First-principles data

In5Ge5Si5AsP4 (Pmn21) by r2SCAN+rVV10 → magnetic moment 0.00 μB/atom